Computed values

Crystal, Case, Functional, Remark, Initial-state ΔBE(Ga 1s) vs. the Ga mean in the defect-free film [eV], Change in the atom's initial-state Ga 1s binding energy on introducing the defect [eV]
amorphous InGaZnO4 of low density (5.24 g/cm³), "Ga atom (neighbours O at 1.81, 1.84 and 1.87 Å; H at 1.62 Å; nearest metal Zn at 3.13 Å; 1.6 Å from the defect) at an O vacancy holding one H (charge +1; as H on metal; the missing O was bonded to 1 In, 1 Ga and 1 Zn; nearest metals Ga at 1.6 Å, Zn at 2.1 Å, In at 2.5 Å, Zn at 3.0 Å and In at 3.6 Å)", DFT-r2SCAN, "not checked against measurements; a learned potential made the glass; without the cell's charged background, about 0.2 eV higher per unit of positive charge; with the core hole its sign may differ", 0.52, 0.76